Calculated properties

| Formula | Case | Functional | Remark | Result |
|---|---|---|---|---|
| the reaction NiCp(NO)* → Ni(Cp)* + NO* on Si-terminated NiSi2(111) precovered with 2.6 N(CH3)2 per nm² | 1.15 nm² cell | harmonic transition-state theory on RPBE//rev-vdW-DF2 | may be too fast, as any rise to the separated fragments isn't counted | log10 γ (reaction probability per gas-phase collision with the surface, no blocking by the layer, 300 °C) -14.5 |
| HCOOH(ads) → HCO(ads) + OH(ads) on Cl-covered Ru(0001), initial Cl coverage 5.9 atoms nm⁻² | periodic surface cell of 1.02 square nanometres | harmonic transition-state theory on RPBE//rev-vdW-DF2 | the barrier may be too high, as the path starts above the reactants' lowest state; any barrier to entering the layer is left out | log10 γ (reaction probability per gas-phase collision with the surface, no blocking by the layer, 300 °C) -15.1 |
| MoOCl3(ads) → MoOCl2(ads) + Cl(ads) on Mo(110) at a H precoverage of 10.7 nm⁻² | periodic surface cell of 1.12 square nanometres | harmonic transition-state theory on optB88-vdW//rev-vdW-DF2 | the same calculation in rev-vdW-DF2 missed its lab check on clean surfaces' barriers; the barrier may be too low, as DFT didn't follow the whole path; may be too fast, as any rise to the separated fragments isn't counted | log10 γ (reaction probability per gas-phase collision with the surface, no blocking by the layer, 300 °C) 0.0 |
| elementary step CH3CH2OH* → CH2CH2OH* + H* on PF3-covered Ir(111) with 2.9 preadsorbed PF3 per nm² | periodic surface cell of 1.03 square nanometres | harmonic transition-state theory on rev-vdW-DF2 | this method missed its lab check on clean surfaces' barriers; any barrier to entering the layer is left out | log10 γ (reaction probability per gas-phase collision with the surface, no blocking by the layer, 300 °C) -2.7 |
| reaction Ni(tmeda)Cl2* → Ni(tmeda)Cl* + Cl* on Al/Ni-terminated NiAl(110) precovered with 5.5 C2H5 per nm² | 1.64 nm² cell, tmeda: tetramethylethylenediamine | harmonic transition-state theory on RPBE//rev-vdW-DF2 | the layer has a lower arrangement that the search missed; the saddle has no imaginary mode on a rigid slab; the layer rearranges into a higher form than its reference, and a lower one may exist; the search may have missed a lower arrangement of the layer; any barrier to entering the layer is left out; may be too fast, as any rise to the separated fragments isn't counted; may be bound too weakly, as this method favours another spin | log10 γ (reaction probability per gas-phase collision with the surface, no blocking by the layer, 300 °C) -19.3 |
| SiHI3* → SiI3* + H* on Si-terminated HfSi(210) (b < c < a) | - | harmonic transition-state theory on rev-vdW-DF2 | this method missed its lab check on barriers; it probably has a faster way to split; only an estimate, as no saddle converged; further bonds break past the saddle | common logarithm of the reaction probability per molecule striking the surface from the gas at 300 °C 0.0 |
| reaction Ru(acac)2(CO)2* → Ru(acac)(CO)2* + acac* on Al-terminated RuAl(100) precovered with 1.9 CH3CH(CH2)CH3 per nm² | 1.61 nm² cell, acac: acetylacetonate | harmonic transition-state theory on RPBE//rev-vdW-DF2 | any barrier to entering the layer is left out; may be too fast, as any rise to the separated fragments isn't counted | log10 γ (reaction probability per gas-phase collision with the surface, no blocking by the layer, 300 °C) -0.5 |
| reaction Rh(CH2CHCHCH2)(Cp)* → Rh(CH2CHCHCH)(Cp)* + H* on Rh(100) | - | harmonic transition-state theory on optB88-vdW//rev-vdW-DF2 | the same calculation in rev-vdW-DF2 missed its lab check on barriers; it probably has a faster way to split | common logarithm of the reaction probability per molecule striking the surface from the gas at 300 °C 0.0 |
| SiH3N(CH3)2* → SiH2N(CH3)2* + H* on TaSi2(10-12), Si-terminated, 7.9 CH3O nm⁻² precoverage | periodic surface cell of 1.53 square nanometres | harmonic transition-state theory on RPBE//rev-vdW-DF2 | the layer has a lower arrangement that the search missed; the surface itself rearranges; counts from the reactant's rearranged layer; the top may be too high, as its layer is in a higher form than the reactant's; the search may have missed a lower arrangement of the layer; may include a further rebuilding of the surface; may be too fast, as any rise to the separated fragments isn't counted | log10 γ (reaction probability per gas-phase collision with the surface, no blocking by the layer, 300 °C) -32.9 |
| MoO2Cl2* dissociation into MoO2Cl* and Cl* on Si-terminated Mo3Si(110) with 14.8 preadsorbed H atoms per nm² | periodic surface cell of 1.35 square nanometres | harmonic transition-state theory on RPBE//rev-vdW-DF2 | the layer rearranges into a higher form than its reference, and a lower one may exist; may be too fast, as any rise to the separated fragments isn't counted | log10 γ (reaction probability per gas-phase collision with the surface, no blocking by the layer, 300 °C) -4.7 |
| reaction AlH3(N(CH3)3)* → AlH2(N(CH3)3)* + H* on Al-terminated Al3Ta(110) precovered with 8.6 CH3O per nm² | periodic surface cell of 1.4 square nanometres | harmonic transition-state theory on RPBE//rev-vdW-DF2 | the layer has a lower arrangement that the search missed; the surface itself rearranges; the layer rearranges into a higher form than its reference, and a lower one may exist; any barrier to entering the layer is left out; only an estimate, as no saddle converged; may be too fast, as any rise to the separated fragments isn't counted | log10 γ (reaction probability per gas-phase collision with the surface, no blocking by the layer, 300 °C) -20.3 |
| the reaction Ti(N(CH3)2)2Cl2* → Ti(N(CH3)2)2Cl* + Cl* on Si-terminated C54-TiSi2(111) precovered with 8.8 Cl per nm² | 1.36 nm² cell | harmonic transition-state theory on rev-vdW-DF2 | this method missed its lab check on clean surfaces' barriers; the barrier may be too high, as the path starts above the reactants' lowest state; the saddle has no imaginary mode on a rigid slab; the surface itself rearranges; counts from the reactant's rearranged layer; the top may be too high, as its layer is in a higher form than the reactant's; the search may have missed a lower arrangement of the layer; may include a further rebuilding of the surface; may be too fast, as any rise to the separated fragments isn't counted | log10 γ (reaction probability per gas-phase collision with the surface, no blocking by the layer, 300 °C) -18.2 |